Crystal	Symmetry	System	Method	Remark	Result
elementary step TaF5* → TaF4* + F* on Al3Ta(110) (Al termination) with CH3CH(CH2)CH3 pre-adsorbed at 3.6 per nm²	-	lateral cell area: 1.4 nm²	harmonic transition-state theory on optB88-vdW//rev-vdW-DF2	the same calculation in rev-vdW-DF2 missed its lab check on clean surfaces' barriers; the layer rearranges into a higher form than its reference, and a lower one may exist; an adsorbed state may be short-lived; may be too fast, as any rise to the separated fragments isn't counted	log10 of the forward rate constant in s⁻¹ at 200 °C 11.7; log10 of the forward rate constant in s⁻¹ at 300 °C 11.9; log10 of the forward rate constant in s⁻¹ at 400 °C 12.0
ordered Hf0.5Zr0.5O2	Pc, monoclinic	Ta_Hf, polar orthorhombic phase, Hf and Zr in alternate (001) planes, charge 0, spin 1/2, about C1 symmetry, nucleus: O with 1 Hf at 2.12 Å, 2 Zr at 2.15 to 2.24 Å and 1 Ta at 2.23 Å, 2.23 Å from the atom with the most spin	PBEsol on HSE06 geometries	-	isotropic ¹⁷O HFCC 0.91 MHz; uniaxial hyperfine constant b of the oxygen-17 nucleus (A∥ = a + 2b) -3.02 MHz; CQ(¹⁷O) 0.79 MHz; N↑ − N↓ in the atom's Voronoi cell 0.035 electrons
missing oxygen atom near the interface of o-Hf0.5Zr0.5O2(100) on a-Al2O3	-	2.8 Å into the orthorhombic Hf0.5Zr0.5O2 from interface 2, at a site bonded to 2 Hf + 2 Zr, Fermi level at the VBM of orthorhombic Hf0.5Zr0.5O2, against O2 molecules	DFT-r2SCAN	one site in one model; not checked against measurements	defect formation energy in charge state +2 0.09 eV; defect formation energy in charge state +1 3.11 eV; defect formation energy in charge state 0 6.28 eV; defect formation energy in charge state -1 10.59 eV; defect formation energy in charge state -2 15.21 eV
gaseous SnH2(py)	-	name: dihydrido(pyridine)tin	binary-encounter-Bethe (BEB) theory on G0W0 levels//ωB97X-D3(BJ)	this method missed its lab check	peak total electron-impact ionisation cross-section 18.9 Å²
wz-AlN with Y on 25% of all cation sites, ordered into alternate cation layers along c	-	no applied stress or strain, modeled with an Al36Y12N48 cell	HSE06 on r2SCAN+rVV10 geometries	this method missed its lab check	computed band-gap energy (counting any defect levels) 3.77 eV
the reaction CH3CH2I* → CH2CH2I* + H* on Ru(0001) precovered with 4.9 C2H5 per nm²	-	1.02 nm² cell	harmonic transition-state theory on optB88-vdW//rev-vdW-DF2	the same calculation in rev-vdW-DF2 missed its lab check on clean surfaces' barriers; the layer has a lower arrangement that the search missed; the barrier may be too high, as the path starts above the reactants' lowest state; the search may have missed a lower arrangement of the layer; any barrier to entering the layer is left out	log10 γ (reaction probability per gas-phase collision with the surface, no blocking by the layer, 300 °C) -5.5
beta-Si3N4	-	P_Si-O_i, net magnetization 1 μB (q = 0), 0 μB (q = -1)	HSE06 + one-dimensional multiphonon theory	it has rearranged away from the named sites; other routes probably dominate; such values missed their lab check badly, and real capture can be far faster	hole-capture cross section of the -1 charge state at 300 K, direct multiphonon process 9.2e-15 cm²; hole-capture cross section of the -1 charge state at 450 K, direct multiphonon process 8e-15 cm²; direct multiphonon rate coefficient for hole capture at T = 300 K into the defect with initial charge q = -1 1.1e-07 cm³/s; activation energy of the hole capture cross section near 300 K for charge state -1 -0.01 eV
an intermediate of the gas-phase ligand exchange Ni(Me-amd)2 + SiH2Cl2 → Ni(Me-amd)Cl + SiH2ClN(C(CH3)(NCH3))(CH3)	-	singlet, with both the old and the new bonds; Me-amd: N,N'-dimethylacetamidinate	PBE0-D3(BJ)//ωB97X-D3(BJ)	not checked against measurements; spin-contaminated	H − H(separated reactants) at 298 K -63.0 kJ mol⁻¹
amorphous In-Zn oxide (In:Zn = 1:3)	-	O atom (bonded to 1 In and 2 Zn at 1.94 to 2.09 Å), defect-free, quenched sample 7	LAK on r2SCAN geometries	such values missed their lab check; a learned potential made the glass	nuclear quadrupole coupling constant C_Q of ¹⁷O -4.49 MHz
bare (110)-oriented GaSb substrate	-	etch step *Ga + *SbH2 + HCl(g) → *Ga-Cl + SbH3(g) (HCl turning SbH2 into SbH3; once the site has reacted with 2 HCl), 1.58 nm² slab model	HSE06-D3(BJ)//r2SCAN+rVV10	its k-points omit Γ, so the gap may be too wide; the saddle covers only a later part of the step	computed thin-slab band gap including surface states at the transition state 1.59 eV
a-Ga-Zn-O (cation ratio Ga:Zn = 1:2)	-	Ga atom (neighbours O at 1.81, 1.89 and 1.90 Å; H at 1.62 Å; nearest metal Ga at 2.98 Å; 1.62 Å from the defect) at an O vacancy holding one H (charge +1; as H on metal; the missing O was bonded to 1 Ga and 3 Zn; nearest metals Ga at 1.8 Å, Zn at 2.3 Å, Zn at 2.4 Å, Zn at 2.5 Å and Zn at 3.6 Å)	DFT-r2SCAN	not checked against measurements; a learned potential made the glass; without the cell's charged background, about 0.2 eV higher per unit of positive charge; with the core hole its sign may differ	ΔEB(Ga 1s, initial state) with respect to the pristine-film Ga average 0.58 eV; initial-state contribution to the Ga 1s binding energy shift, referenced to the same atom with no defect present 0.07 eV
Al(N(CH3)2)I2(ads) on Al-terminated ZrAl3(110) in the D0₂₃ structure	-	-	rev-vdW-DF2	this method missed its lab check on binding energies; some starts fell apart, so it may be short-lived	G_ads (harmonic), 10 Pa, 200 °C -1.36 eV; G_ads (harmonic), 10 Pa, 300 °C -1.06 eV; G_ads (harmonic), 10 Pa, 400 °C -0.76 eV
anatase TiO2	I41/amd	Be migration by the interstitial mechanism, path: the lowest for long-range travel, charge +2	DFT-r2SCAN	not checked against measurements	migration energy Em at ΔV/V0 = -1.5% (hydrostatic) 1.232 eV; migration energy Em at ΔV/V0 = +1.5% (hydrostatic) 1.247 eV; activation energy for migration under -2% biaxial strain in the (001) plane 1.498 eV; activation energy for migration under +2% biaxial strain in the (001) plane 0.914 eV; migration energy at -1% strain under uniaxial stress along [100], most favorable orientation 1.273 eV; migration energy at +1% strain under uniaxial stress along [100], most favorable orientation 1.148 eV
amorphous In-Zn oxide (In:Zn = 1:1)	-	Zn atom (bonded to 4 O; 3.14 Å from the defect) at interstitial H (charge -1; as H on metal; nearest metals Zn at 1.7 Å, Zn at 1.8 Å, Zn at 2.8 Å, Zn at 3.1 Å and In at 3.5 Å)	DFT-r2SCAN	not checked against measurements; a learned potential made the glass; usually not the lowest form at this charge; without the cell's charged background, about 0.2 eV higher per unit of positive charge; with the core hole its sign may differ	ΔEB(Zn 1s, initial state) with respect to the pristine-film Zn average 0.12 eV; initial-state contribution to the Zn 1s binding energy shift, referenced to the same atom with no defect present -0.05 eV
aqueous conversion of [Bi(C4H3O6)(H2O)3] (roughly octahedral, singlet, ligand bound by 1 alcohol O and 2 carboxyl O, protonated at alcohol O) to [Bi(C4H3O6)(H2O)4] (capped trigonal prismatic, singlet, ligand bound by 1 alcohol O and 2 carboxyl O, protonated at alcohol O)	-	balanced by liquid water; ligand, in any protonation state: L-tartrate	LC-ωPBE-D3(BJ)/SMD//B3LYP-D4 with no outer waters	not checked against measurements	standard Gibbs free energy change at 25 °C 10.2 kJ mol⁻¹
gaseous WCl4(NMe3)	-	name: tetrachloro(trimethylamine)tungsten	ωB97M-V//ωB97X-D3(BJ)	not checked against measurements	adiabatic ionization energy 7.57 eV
a-In-Zn-O (cation ratio In:Zn = 2:1)	-	Zn atom (bonded to 5 O; to 4 O without the defect; 3.79 Å from the defect) at interstitial H (charge +1; as a hydroxyl; nearest metals Zn at 2.4 Å, In at 2.6 Å, In at 2.7 Å, In at 2.7 Å and Zn at 3.0 Å)	HSE06 on r2SCAN geometries	such values missed their lab check; a learned potential made the glass; includes a lasting rearrangement of the glass	⁶⁷Zn C_Q 20.0 MHz
Ru(cod)(CO)2 + SiH2Cl2 → RuH(SiHCl2)(cod)(CO)2 (gas phase, oxidative addition)	-	cod: 1,5-cyclooctadiene	ωB97X-D3(BJ)	-	298 K reaction entropy at 1 bar -189.0 J/(mol K); ΔZPVE from reactants to products 8.0 kJ mol⁻¹
amorphous oxide with a metal composition of In:Ga:Zn = 3:2:1	-	O atom (bonded to 4 In at 2.14 to 2.27 Å), melt-quench model no. 5, without defects	LAK on r2SCAN geometries	such values missed their lab check; a learned potential made the glass	nuclear quadrupole coupling constant C_Q of ¹⁷O -1.31 MHz
a Si vacancy with added 4 H near the interface of amorphous SiO2 on amorphous InGaZnO4	-	1.8 Å into the amorphous SiO2 from interface 1	HISS	one site in one model; includes a wider rearrangement of the stack; an unsure charge correction; not checked against measurements	total energy gain from adding 4 free H atoms, with the Fermi level at the bottom of the conduction band of amorphous InGaZnO4 14.28 eV
amorphous oxide with a metal composition of In:Ga:Zn = 2:3:1	-	In atom (bonded to 6 O; 3.84 Å from the defect) at an O vacancy with one H 2.9 Å away (charge -1; as H on metal; the missing O was bonded to 2 In and 2 Ga; the metals nearest to the vacant site are Zn at 0.9 Å, In at 2.2 Å, In at 2.4 Å, Ga at 2.6 Å and Zn at 3.4 Å)	HSE06 on r2SCAN geometries	such values missed their lab check, which had only other elements; a learned potential made the glass; metals trap two of the electrons, and in HSE06 such forms are almost never as stable as charge +1	¹¹⁵In NQCC (C_Q) -272 MHz
added carbon atom in amorphous Ru37Ta37N26	-	in one cell, at the highest saddle of the easiest endless path, with nearby atoms Ru 1.86, Ru 1.87, Ta 2.10, Ru 2.18 Å away	DFT-r2SCAN	a learned potential made the glass; no mode is imaginary here, as the unstable one also moves the host	lowest of the three C vibrational frequencies with host atoms fixed 248 cm⁻¹; ν2 of C (fixed host, ν1 ≤ ν2 ≤ ν3) 455 cm⁻¹; ν_max of the three C modes (host fixed) 871 cm⁻¹
a-In-Ga-O (cation ratio In:Ga = 2:1)	-	Ga atom (bonded to 5 O at 1.90 to 2.10 Å), melt-quench model no. 4, without defects	r2SCAN with semicore states	such values missed their lab check; a learned potential made the glass	⁷¹Ga NMR quadrupolar coupling parameter C_Q 28.0 MHz
adsorbate-free Ir(111) surface	-	ordered monolayer of the phosphonic acid C18H39O3P (R-PO(OH)2 → RPO3* + H2, R = octadecyl), 5.24 molecules/nm², 1 per cell	BEEF-vdW on rev-vdW-DF2 geometries	not checked against measurements	Φ_bare 5.72 eV
a-In-Ga-O (cation ratio In:Ga = 1:5)	-	Ga atom (neighbours O at 1.79, 1.83, 1.84 and 1.86 Å; nearest metal Ga at 2.71 Å; 2.2 Å from the defect) at an O vacancy (charge +2; the missing O was bonded to 1 In and 2 Ga; nearest metals Ga at 2.2 Å, Ga at 2.4 Å, Ga at 2.8 Å, Ga at 2.8 Å and In at 2.9 Å)	HSE06 on r2SCAN geometries	such values missed their lab check; a learned potential made the glass	⁷¹Ga NMR quadrupolar coupling parameter C_Q -12.8 MHz; quadrupolar asymmetry 0.84
hydroxylated (010) surface of β-Ga2O3 with OH densities of 5.8 nm⁻² (terminal) and 5.8 nm⁻² (bridging)	-	O atom (in C2H6GaO3; bonded to 2 O; accepting an H bond from O) of the adsorbed product of the step O-GaMe2* + O3 → O-GaMe(OOOMe)* (earlier: GaMe3 binds at O-H and loses Me as CH4), areal coverage of 0.73 per square nanometer	PBEsol ΔSCF on r2SCAN+rVV10 geometries	not checked against measurements; the product may have lower forms; less sure, as electrons probably drifted into a level that the hole pulls down	O 1s core-level shift relative to O bonded to 2 O in gas-phase O3 -7.51 eV
α-quartz SiO2	P3221	Ge on Si's site next to interstitial Li, charge 0, spin 1/2, about C1 symmetry, nucleus: Si with 4 O at 1.61 to 1.63 Å, 3.3 Å from the atom with the most spin	DD-PBE0 on HSE06 geometries	this charge is never the stable one	N↑ − N↓ in the atom's Voronoi cell 0.002 electrons
amorphous oxide with a metal composition of In:Ga:Zn = 10:1:1	-	metal with a share of the trapped electrons at an O vacancy holding one H (charge -1; with two electrons trapped on metals)	HSE06 ΔSCF on r2SCAN geometries	not checked against measurements; a learned potential made the glass; without the cell's charged background, about 0.2 eV higher per unit of positive charge; most sites may ionize in a larger cell; some sites aren't minima in HSE06; some sites include a lasting rearrangement of the glass; most sites are probably less stable than at charge +1	In 3d core-level shift (CLS) averaged over the 6 sites with 3 O as bonded neighbours and referenced to the mean In binding energy in the defect-free film -0.40 eV; average In 3d binding energy of the 4 sites bonded to 3 O and 1 H minus the average for In in the defect-free film -0.23 eV; In 3d core-level shift (CLS) averaged over the 20 sites with 4 O as bonded neighbours and referenced to the mean In binding energy in the defect-free film -0.43 eV
sphalerite-type CdTe	-	P_Te-H_i, charge 0, atom: Te with 4 Cd at 2.77 to 2.87 Å, 3.9 Å from the defect	r2SCAN ΔSCF	such values missed their lab check, which had only other elements	change in tellurium 3d binding energy from its perfect-crystal value 0.15 eV; initial-state contribution to the Te 3d core-level shift relative to the perfect crystal 0.15 eV; final-state relaxation contribution to the Te 3d BE shift from the perfect-lattice value 0.00 eV
interstitial H near the interface of HfO2 on In-terminated InP(001)	-	6.2 Å into the InP from interface 2, the lower cation-terminated (001) face of InP against HfO2, bonded to 1 P at charge +1, bonded to 1 In at charge -1, Fermi level at the VBM of InP, against H2 molecules	HISS	one site in one model; not checked against measurements	defect formation energy in charge state 0 1.77 eV
wurtzite GaN	P6_3mc, hexagonal	Si_Ga-F_i, charge 0, Cs symmetry, local vibrational mode: the 3rd highest of 10 found about its light atoms	DFT-r2SCAN	further local modes may be missing; may lie within the host's longitudinal optical band	mode kinetic energy fraction on N at 1.83 Å from the defect Si atom (higher value of 2 such neighbors) 0.23; fraction of the mode's kinetic energy on one N atom 2.34 Å from the defect F atom 0.20; mode kinetic energy fraction on N at 1.83 Å from the defect Si atom (lower value of 2 such neighbors) 0.17; fraction of the mode's kinetic energy on one N atom 2.33 Å from the defect F atom 0.14; kinetic energy distribution (KED) fraction for the F atom in the defect 0.12; kinetic energy distribution (KED) fraction for the Si atom in the defect 0.04
Si(100)-(2×1), with one H on each dimer atom	-	band of the rock of CH3 bonded to Al (the higher in wavenumber of 2 such; one mode per cell) at the reacting site after the step Si-H* + AlMe3 → Si-AlMe2* + CH4, 1.2 nm² cell	rev-vdW-DF2	not checked against measurements; the product may have lower forms	infrared intensity I⊥ (per cell, field perpendicular to the surface plane) 76 km/mol